Computed values

When a (11-20)-oriented film of RbBS2 (~8 Å thick, outermost Rb replaced by Na) is calculated with sX-LDA, the ionization energy is 5.64 eV.
We ran r2SCAN+D3(BJ) on a GaAl3P2Sb2(010) slab (space group Cm) (4.1 Å thick film) and found that its ionization energy is 5.65 eV.
We ran hybrid DFT (HSE06) on a ZrCoGe(010) slab (space group Pnma) (3.9 Å thick film) and found that its ionization energy is 4.41 eV.
We ran r2SCAN+D3(BJ) on a two-dimensional crystal of H3OBr (space group R3m) (thickness 1 layer) (remark: doubtful) and found that its ionization energy is 8.07 eV.
We ran r2SCAN+D4 on the (100) surface of Hg3STe2 (space group Imm2) (4.5 Å film) and found that its ionization energy is 5.37 eV.
We ran HSE12 on the (10-11) face of KCaBr3 (potassium calcium bromide) (space group R-3) (12.5 Å thick film) and found that its ionization energy is 7.22 eV.
When a sheet of Hf4S7Se (space group Cm) (1 layer) is calculated with rVV10, the ionization energy is 6.29 eV.
When a beta-RbCrCl3(100) slab (space group C2/m) (12.0 Å thick film) is calculated with DFT-PBEsol (remark: not the ground state), the ionization energy is 3.24 eV.
We ran PBEsol+SOC on a sheet of VSe2 and found that its ionization energy is 5.58 eV.
We ran r2SCAN+rVV10 on the (101) surface of K2MnCl4Br2 (space group I4/mmm) (11.3 Å film) and found that its ionization energy is 6.72 eV.
We ran mBEEF on a sheet of Ge2O3 (space group R-3) (1 layer) and found that its ionization energy is 6.49 eV.
We ran DFT-PBEsol on the (100) surface of Ga5P2AsSb2 (space group Imm2) (8.1 Å film) and found that its ionization energy is 4.64 eV.
When a Sc2S2Se(100) slab (space group Immm) (3.7 Å thick film) is calculated with DFT-PBEsol, the ionization energy is 5.59 eV.
We ran HISS on a CsRb2MgBr5(100) slab (space group Immm) (5.2 Å thick film) and found that its ionization energy is 6.62 eV.
When the (001) surface of SrGeSe3 (space group C2/m) (4.7 Å film) is calculated with DFT (LDA), the ionization energy is 5.45 eV.
We ran DFT-PBEsol on an InGa3P3Sb(11-20) slab (space group P3m1) (4.0 Å thick film) and found that its ionization energy is 5.51 eV.
When a Ge2Si(100) slab (space group P2/m) (film thickness: 10.3 Å, termination: H) is calculated with DFT (r2SCAN), the ionization energy is 4.78 eV.
When the (100) face of ZrTiO4 (zirconium titanate) (space group P-42_1m) (9.4 Å thick film) is calculated with DFT (LDA), the ionization energy is 7.74 eV.
We ran DFT-PBEsol on a CdHg3Te4(11-20) slab (space group R3m) (11.5 Å thick film) and found that its ionization energy is 4.92 eV.
When a La2FePdO6(11-20) slab (space group R-3) (8.5 Å thick film) is calculated with DFT-PBEsol (remark: not the ground state), the ionization energy is 5.08 eV.
We ran r2SCAN+D3(BJ)-ATM on a ScInN2(11-20) slab (space group P3m1) (5.3 Å thick film) and found that its ionization energy is 4.59 eV.
We ran WC on a Cs3Au2Br(101) slab (space group P4/mmm) (8.0 Å thick film) and found that its ionization energy is 3.13 eV.
We ran rVV10 on a two-dimensional crystal of AgCoCl3 (space group Cmc2_1) (thickness 1 layer) (remark: not the ground state) and found that its ionization energy is 6.34 eV.
When an AgInSeTe(010) slab (space group Cc) (8.8 Å thick film) is calculated with WC, the ionization energy is 5.24 eV.